PBEsol ΔSCF on r2SCAN+rVV10 geometries run on clean (001) face of HfO₂ in the monoclinic phase, C atom (bonded to 2 C and O) of intact adsorbed hexafluoroacetylacetone (enol), coverage 0.95 per nm² (remark: its lab check passed, but had no case like this; the surface is metastable, as it has a lower form; at best metastable, as a reacted form is lower; a bond of the surface opens) finished: binding energy Eb of the carbon 1s level with respect to the vacuum level of the surface without adsorbates (calibrated to one measured line) = 292.51 eV
r2SCAN ΔSCF on r2SCAN+rVV10 geometries run on F/a-SiO₂ at 4.1 F atoms nm⁻², C atom (bonded to H and 2 N; C-N 1.31 to 1.36 Å) of intact adsorbed 1,2,4-triazole, coverage 0.69 per nm² (remark: its lab check passed, but had no case like this; one small patch, and a learned potential made the glass; the surface is metastable, as it has a lower form) finished: binding energy Eb of the carbon 1s level with respect to the vacuum level of the surface without adsorbates (calibrated to one measured line) = 293.17 eV
r2SCAN ΔSCF on r2SCAN+rVV10 geometries run on (10-10) surface of β-Si₃N₄ with NH₂ and NH coverages of 4.5 and 4.5 nm⁻², C atom (bonded to 3 H and Al; C-Al 1.98 Å) of intact adsorbed AlMe2Cl, coverage 0.76 per nm² (remark: its lab check passed, but had no case like this) finished: binding energy Eb of the carbon 1s level with respect to the vacuum level of the surface without adsorbates (calibrated to one measured line) = 287.77 eV